Computed values

We ran r2SCAN+U on Ba3Mn2ScO9 (P-3m1) and found that its interband contribution to ε_2 at 3 eV is 1.8 and its interband contribution to ε_2 at 5 eV is 3.4.
When AlRu2B2 (I4/mmm) is calculated with r2SCAN, the resistivity–mean free path product along the worst axis is 764 ×10⁻¹⁶ Ω m².
When C24H30Fe4O14 (P-1) is calculated with r2SCAN+rVV10, the magnetic moment is 0.00 μB per atom.
We ran r2SCAN on Al5Zn4Ag2 (Pbam) and found that its bare conduction-electron plasma energy E_p is 6.75 eV, its minimum unscreened plasma energy over polarizations is 5.22 eV, its lowest plasmon energy is 13.96 eV, its plasmonic FOM (−Re ε/Im ε) at 633 nm is 1.6, its solar-weighted absorptance of an optically thick sample is 15 % and its visible light transmission (VLT) through a 10 nm film is 13 %.
We ran r2SCAN on LaIr2Zn5 (Immm) and found that its plasma frequency ω_p is 4.47 eV, its rms band velocity at the Fermi level is 6.47 ×10⁵ m/s, its interconnect figure of merit ρλ is 16.6 ×10⁻¹⁶ Ω m², its minimum plasma frequency is 3.80 eV, its maximum plasma energy ħω_p is 5.10 eV and its product of bulk resistivity and mean free path (ρ_0λ) along the optimal axis is 12.0 ×10⁻¹⁶ Ω m².
We ran r2SCAN on IrRu3 (Pmmn) and found that its interband contribution to ε_2 at 0.5 eV is 43, its interband contribution to ε_2 at 0.75 eV is 42, its interband contribution to ε_2 at 1 eV is 39, its interband contribution to ε_2 at 1.25 eV is 34, its interband contribution to ε_2 at 1.5 eV is 40 and its interband contribution to ε_2 at 2 eV is 49.
We ran r2SCAN on Yb8Cl17 (C2/c) and found that its cell volume per atom is 24.5 Å³ per atom.
When C12H24N2O2 (P2_1/c) is calculated with r2SCAN+rVV10, the m_h* (4° from c) is 7.9 m0, the hole effective mass along b is 14 m0 and the hole mass 4° off the bc-plane normal is 42 m0.